Calculated properties

1. Cd$_3$SeS$_2$ (100) surface in Imm2, film thickness 4.2 Å: DFT-r2SCAN electron affinity 3.72 eV